At the DFT-r2SCAN level, Cu3CoSc4 [P4/mmm] shows an average DOS within approximately ±0.2 eV of the Fermi level of 0.644 states/eV per atom, a DOS spin polarization near E_F of 7.72 %, a Voigt–Reuss–Hill shear modulus of 47.80 GPa, an E_VRH of 123.0 GPa, an elastic tensor component C11 of 156.6 GPa and an elastic tensor component C12 of 63.62 GPa.
According to SCAN, Ga3Te4 [C2/m] (remark: doubtful: it includes the strain energy of another functional's geometry) has a formation enthalpy of -0.17 eV atom⁻¹.
At the DFT-PBEsol level, AgNiCo2 [P2_1/m] shows a longitudinal wave speed c_L in a polycrystal of 5.375 km/s, a v_t (polycrystal) of 2.756 km/s and a Debye temperature (elastic) of 400.7 K.
According to PET-OMat-S (machine-learned potential), Rh2Ir4In7Sn [Pm] has a Voigt–Reuss–Hill shear modulus of 31.73 GPa, an E_VRH of 87.01 GPa, a ν_H of 0.371, a longitudinal wave speed c_L in a polycrystal of 3.814 km/s, a v_t (polycrystal) of 1.726 km/s and a Debye temperature (elastic) of 209.6 K.